Simulation summary

ordered NaSn0.5Ge0.5Cl3 in R3, #146 by PBEsol → ρ_calc 2.703 g/cm3, mean distance to the closest neighbouring atom 2.579 angstrom, a-axis length 7.154 angstrom, mean bond length between the Cl site and its 4 nearest neighbours 2.812 angstrom
Se2F in C2/m, #12 by r2SCAN+D3(BJ) → ρ_calc 5.200 g/cm3, mean distance to the closest neighbouring atom 2.381 angstrom, a-axis length 10.88 angstrom, b lattice parameter 3.404 angstrom, interaxial angle β in the conventional cell 128.7 °, mean bond length between the F site and its 2 nearest neighbours 2.378 angstrom